Calculated properties

formula & case & functional & remark & isotropic ¹¹⁵In hyperfine coupling [MHz] & principal ¹¹⁵In hyperfine value (smallest in size) [MHz] & principal ¹¹⁵In hyperfine value (middle in size) [MHz] & principal ¹¹⁵In hyperfine value (largest in size) [MHz] \\
\hline
amorphous InGaZnO4 of low density (4.75 g/cm³) & In atom (neighbours O at 2.06, 2.06, 2.07 and 2.09 Å; nearest metal Ga at 3.28 Å; 3.86 Å from the defect) at an O vacancy (charge +1; the missing O was bonded to 3 In; nearest metals In at 2.1 Å, In at 2.3 Å, In at 2.5 Å, Ga at 3.2 Å and Zn at 3.6 Å) & HSE06 on r2SCAN geometries & not checked against measurements; a learned potential made the glass; it may ionize in a larger cell; this method's Ga and In couplings were 30 to 70% too small in two measured radicals; the isotropic part lacks core polarization; this form is never the stable one in HSE06 & 252 & 252 & 252 & 253 \\